Calculated properties

Task: estimate the optB88-vdW result for Mg2Pd9Ta (space group P4/mmm, no. 123).
Answer: density of states within about 0.4 eV of the Fermi level 0.692 states/eV per atom

Task: estimate the DFT (PBEsol) result for RuAl5 (space group I4/mcm).
Answer: density of states within about 0.4 eV of the Fermi level 0.453 states/eV per atom

Q: What does HISS give for carbon at the nitrogen position (C_N) (site 5 of 7) in Hf3N7TiZr3 (space group I4mm, no. 107) (14.3% C)?
A: The density of states within about 0.4 eV of the Fermi level is 0.264 states/eV per atom.

Q: What does r2SCAN meta-GGA give for titanium at the zirconium position (Ti_Zr) (site 2 of 3) in Al2C4W3Zr3 (space group P3m1, no. 156) (1 in 12)?
A: The density of states within about 0.4 eV of the Fermi level is 0.399 states/eV per atom.